Computed values

We ran r²SCAN on the (001) surface of Cs2WO4 in C2/m and found that its γ_surf is 0.16 J m-2.